{"formula": "Co in place of one Cu atom 4.1 Å below the Cu(111) surface", "xc": "rev-vdW-DF2", "height of Co above the clean surface's top atoms [Å]": -4.14, "displacement of Co from the lattice site [Å]": 0.00, "distance from Co to the nearest Cu [Å]": 2.53, "Bader charge of Co [e]": 0.03, "largest displacement of a host atom [Å]": 0.02}